Simulation summary

Mn2Ni3Cu3 (space group R32)
functional: PBEsol+DMFT
max. long-lived d moment (PM state): 3.561 μB
maximum short-time (τ = 0) d-shell moment: 3.706 μB

CdIrRhAl (space group F-43m, #216)
functional: PBEsol+DMFT
max. long-lived d moment (PM state): 0.039 μB
maximum short-time (τ = 0) d-shell moment: 1.116 μB
mass enhancement factor: 1.060

MgZr2Mo (space group P4/mmm, #123)
functional: PBEsol+DMFT
max. long-lived d moment (PM state): 0.106 μB
maximum short-time (τ = 0) d-shell moment: 1.725 μB
mass enhancement factor: 1.040

MnBiNbO5 (space group P1)
functional: PBEsol+DMFT
max. long-lived d moment (PM state): 4.836 μB
maximum short-time (τ = 0) d-shell moment: 4.853 μB

RhPdZnAl (space group P4mm, #99)
functional: PBEsol+DMFT
max. long-lived d moment (PM state): 0.000 μB
maximum short-time (τ = 0) d-shell moment: 1.070 μB
mass enhancement factor: 1.045

Co3Cu3S8 (space group R-3m, #166), Fe_Cu defect (6-fold site), 1 in every 6 substituted
functional: PBEsol+DMFT
max. long-lived d moment (PM state): 1.125 μB
maximum short-time (τ = 0) d-shell moment: 1.911 μB

LaNiBi (space group F-43m, #216)
functional: PBEsol+DMFT
max. long-lived d moment (PM state): 0.018 μB
maximum short-time (τ = 0) d-shell moment: 0.956 μB

Ti3Al2 (space group R-3m), Ta substituting for Ti (next to 6 Al and 8 Ti), 1 in 21
functional: PBEsol+DMFT
max. long-lived d moment (PM state): 0.321 μB
maximum short-time (τ = 0) d-shell moment: 1.680 μB

TiCr6P4 (space group P-6m2, #187)
functional: PBEsol+DMFT
max. long-lived d moment (PM state): 0.638 μB
maximum short-time (τ = 0) d-shell moment: 2.043 μB

CoV (space group Pm-3m), (110) surface, 6.1 Å film
functional: PBEsol+DMFT
max. long-lived d moment (PM state): 0.936 μB
maximum short-time (τ = 0) d-shell moment: 2.212 μB
mass enhancement factor: 2.126

FePt2 (space group I4_1/amd, #141), (001) surface, 11.5 Å thick film
functional: PBEsol+DMFT
max. long-lived d moment (PM state): 3.025 μB
maximum short-time (τ = 0) d-shell moment: 3.129 μB

germanium(IV) sulfide (space group P4_2/nmc, #137), Cr_Ge defect, 1 in every 8 substituted
functional: PBEsol+DMFT
max. long-lived d moment (PM state): 2.032 μB
maximum short-time (τ = 0) d-shell moment: 2.510 μB

Rh2PtNi (space group P4/mmm, #123), Li_Ni defect, 1 in every 8 substituted
functional: PBEsol+DMFT
max. long-lived d moment (PM state): 0.398 μB
maximum short-time (τ = 0) d-shell moment: 1.284 μB

ScCr2Te4 (space group C2/m, #12), (001) surface, 12.2 Å thick film
functional: PBEsol+DMFT
max. long-lived d moment (PM state): 4.242 μB
maximum short-time (τ = 0) d-shell moment: 4.339 μB

RhSb3Se8 (space group R-3m, #166)
functional: PBEsol+DMFT
max. long-lived d moment (PM state): 0.051 μB
maximum short-time (τ = 0) d-shell moment: 1.209 μB
mass enhancement factor: 1.012

MnFe2Si (space group Fm-3m), Cr substituting for Si, 1 in 8
functional: PBEsol+DMFT
max. long-lived d moment (PM state): 2.962 μB
maximum short-time (τ = 0) d-shell moment: 3.240 μB

SrMn2F6 (space group P-31m, #162), Li_i[0] defect, cell size N_atoms = 27
functional: PBEsol+DMFT
max. long-lived d moment (PM state): 4.926 μB
maximum short-time (τ = 0) d-shell moment: 4.933 μB

Y2Cr2CSi2 (space group C2/m, #12)
functional: PBEsol+DMFT
max. long-lived d moment (PM state): 0.300 μB
maximum short-time (τ = 0) d-shell moment: 1.987 μB
mass enhancement factor: 1.267

VInF3 (space group C2/m, #12)
functional: PBEsol+DMFT
max. long-lived d moment (PM state): 2.943 μB
maximum short-time (τ = 0) d-shell moment: 2.996 μB

ZrTi2VS8 (space group P-1), neutral S vacancy (site 3 of 4), 36-atom cell
functional: PBEsol+DMFT
max. long-lived d moment (PM state): 1.868 μB
maximum short-time (τ = 0) d-shell moment: 2.344 μB

RuNi4 (space group Immm, #71), (010) surface, 5.3 Å thick film
functional: PBEsol+DMFT
max. long-lived d moment (PM state): 0.424 μB
maximum short-time (τ = 0) d-shell moment: 1.643 μB
mass enhancement factor: 2.261

Cs2KVCl6 (space group Fm-3m, #225)
functional: PBEsol+DMFT
max. long-lived d moment (PM state): 2.010 μB
maximum short-time (τ = 0) d-shell moment: 2.230 μB

dimanganese arsenide (space group F-43m, #216), (110) surface, 9.7 Å thick film
functional: PBEsol+DMFT
max. long-lived d moment (PM state): 3.224 μB
maximum short-time (τ = 0) d-shell moment: 3.462 μB

FeRh4CuGa2 (space group P4/mmm, #123), V_Fe[0] defect, cell size N_atoms = 32
functional: PBEsol+DMFT
max. long-lived d moment (PM state): 2.967 μB
maximum short-time (τ = 0) d-shell moment: 3.105 μB